formula	space group	theory	result
V<sub>3</sub>PdSb<sub>3</sub>	#151	r2SCAN+rVV10	signed distance to the hull of all other phases (positive above) 30 meV atom⁻¹; N(E<sub>F</sub>) 0.35 per eV per atom
Cu<sub>2</sub>MnTiO<sub>6</sub>	#10	r2SCAN+U	signed distance to the hull of all other phases (positive above) 31 meV atom⁻¹; N(E<sub>F</sub>) 0.02 per eV per atom
FeNi2Ge3	Pnma	r2SCAN	signed distance to the hull of all other phases (positive above) 51 meV atom⁻¹
FeSi<sub>3</sub>P<sub>5</sub>	#1	r2SCAN+rVV10	signed distance to the hull of all other phases (positive above) 39 meV atom⁻¹
PtGaAl	#166	r2SCAN	signed distance to the hull of all other phases (positive above) 5 meV atom⁻¹; energy of cohesion 4.84 eV/atom
YZrAsS<sub>5</sub>	#4	r2SCAN+rVV10	signed distance to the hull of all other phases (positive above) 88 meV atom⁻¹; energy of cohesion 5.02 eV/atom
Cu<sub>3</sub>NiO<sub>6</sub>	#146	r2SCAN+U	signed distance to the hull of all other phases (positive above) 68 meV atom⁻¹; N(E<sub>F</sub>) 0.27 per eV per atom
YSi<sub>5</sub>	#2	r2SCAN	signed distance to the hull of all other phases (positive above) 53 meV atom⁻¹; N(E<sub>F</sub>) 0.15 per eV per atom